| Compound | Space group | Case | Theory | Remark | Result |
|---|---|---|---|---|---|
| Cmcm InVO4(001) on Cc BiScO3(010) | - | - | r²SCAN+rVV10 | - | work of interfacial separation 1.34 J/m^2; shortest nearest-neighbour distance across the interface 2.07 Å; dipole potential step across the interface 0.676 eV |
| BeO(112̄0) on top of rhombohedral GeTe(112̄0) | - | - | r²SCAN+rVV10 with HSE06 band edges | - | VBO (BeO − GeTe) -3.74 eV; CBO (BeO − GeTe) 5.15 eV |
| I4/mmm In(101) on P-3m1 HfSe2(0001) | - | - | r²SCAN+rVV10 with HSE06 band edges | this method failed a lab check: a barrier's change between two metals on one substrate | n-type barrier height 0.196 eV; p-type barrier height 0.803 eV |
| I4/mmm Gd2BiO2(001) on R-3m NaTmS2(10-14) | - | - | r²SCAN+rVV10 | this method failed a lab check: work of separation | work of interfacial separation 1.17 J/m^2 |
| CuGaS₂(101) covered by NaCl(110) | - | - | r²SCAN+rVV10 | - | work of interfacial separation 0.410 J/m^2; shortest nearest-neighbour distance across the interface 2.26 Å; dipole potential step across the interface -2.19 eV |
| Pnma CaSnO3(001) on Fd-3m Co3O4(110), fit 2 | - | - | r²SCAN+rVV10 | - | work of interfacial separation 2.56 J/m^2; shortest nearest-neighbour distance across the interface 1.85 Å; dipole potential step across the interface -1.07 eV |
| BeTe(100) covered by Pt(100), fit 2 | - | - | r²SCAN+rVV10 | - | shortest nearest-neighbour distance across the interface 2.34 Å; dipole potential step across the interface -0.437 eV |
| ZnWO₄(010) on top of SiC₂N₄(100) | - | - | r²SCAN+rVV10 with HSE06 band edges | - | VBO (ZnWO₄ − SiC₂N₄) -1.39 eV; CBO (ZnWO₄ − SiC₂N₄) -2.60 eV |
| Ta(110) on Ti2N(111) (anti-rutile structure) | - | - | r²SCAN+rVV10 | - | work of separation (WoS) 4.06 J/m^2; work of adhesion (capped at twice the metal surface energy) 4.06 J/m^2; Young's contact angle 65.1 degrees; metal–substrate distance 1.16 Å |
| Ac₂O₃(0001) covered by ThO₂(111) | - | - | r²SCAN+rVV10 | - | work of interfacial separation 2.28 J/m^2; shortest nearest-neighbour distance across the interface 2.43 Å; dipole potential step across the interface 0.965 eV |
| R-3c Zr3O(0001) on P63mc AlN(11-20) | - | - | r²SCAN+rVV10 | this method failed a lab check: work of separation | work of interfacial separation 2.88 J/m^2 |
| RbLaO₂(101̄4) covered by CdTe(110) | - | - | r²SCAN+rVV10 | - | work of interfacial separation 0.426 J/m^2; shortest nearest-neighbour distance across the interface 2.13 Å; dipole potential step across the interface 1.56 eV |
| GaP(100) on top of CaGeN₂(001) | - | - | r²SCAN+rVV10 with HSE06 band edges | - | VBO (GaP − CaGeN₂) 1.13 eV; CBO (GaP − CaGeN₂) -0.669 eV |
| Fm-3m Al(100) on R-3m BaGeF6(10-10), fit 4 | - | - | r²SCAN+rVV10 with HSE06 band edges | this method failed a lab check: a barrier's change between two metals on one substrate | n-type barrier height 1.64 eV; p-type barrier height 6.91 eV |
| BaSnO₃(100) covered by Al(100) | - | - | r²SCAN+rVV10 | this method failed a lab check: work of separation | work of interfacial separation 2.24 J/m^2 |
| 1L-PtTeSe/1L-PtS₂ | - | - | r²SCAN+rVV10 with HSE06 band edges | this method failed a lab check: barrier for holes | VBO (PtS₂ − PtTeSe) -1.25 eV |
| hexagonal MoS₂(0001) covered by Al(111) | - | - | r²SCAN+rVV10 | this method failed a lab check: work of separation | work of interfacial separation 0.478 J/m^2 |
| InN(101̄0) covered by Al(100) | - | - | r²SCAN+rVV10 | this method failed a lab check: work of separation | work of interfacial separation 2.18 J/m^2 |
| MgI₂(0001) covered by TiTe₂(0001) | - | - | r²SCAN+rVV10 | - | shortest nearest-neighbour distance across the interface 3.86 Å; dipole potential step across the interface 0.174 eV |
| CrB(111) covered by Y₅Si₃(0001) | - | - | r²SCAN+rVV10 | - | work of interfacial separation 3.15 J/m^2; shortest nearest-neighbour distance across the interface 2.03 Å; contact potential -1.63 eV |
| Ti9Re7Ni2 | Cmmm | - | DFT (r2SCAN) | - | shear modulus G 88 GPa; modulus of elasticity in tension 233 GPa |
| P3221 SiO2(10-10) on I41/amd ScPO4(110) | - | - | r²SCAN+rVV10 with HSE06 band edges | - | VBO (SiO₂ − ScPO₄) 0.511 eV; CBO (SiO₂ − ScPO₄) 1.67 eV |
| monoclinic HfO₂(101̄) covered by ZrNi₃(101̄0) | - | - | r²SCAN+rVV10 | - | shortest nearest-neighbour distance across the interface 1.95 Å; dipole potential step across the interface 0.467 eV |
| Be₂Ni₂RuTh(041) surface | Cmmm | spin-restricted | DFT (r2SCAN) | - | E_surf 2.17 J/m^2 |